Computed values

GGA-PBEsol run on Co2NiAl3 (space group No. 123) finished: V/N = 11 Å³/atom
r²SCAN run on InGa5BAs7 (space group R3m), -3% uniaxial strain along [0001] finished: V/N = 22 Å³/atom